Computed values

We ran DFT (PBEsol) on CrIr3 in Pm-3m, No. 221 and found that its cell volume per atom is 13.5 Å3/atom.

We ran DFT (r2SCAN) on Sr2Mn2OTe2F2 in I4/mmm (-0.5% uniaxial strain along [110]) and found that its cell volume per atom is 20.2 Å3/atom.

When Al3BP4 in Pmm2, No. 25 is calculated with DFT (r2SCAN), the cell volume per atom is 18.1 Å3/atom.

When ordered In0.2Al0.8P in R3m, No. 160 is calculated with r2SCAN+SOC, the cell volume per atom is 21.5 Å3/atom.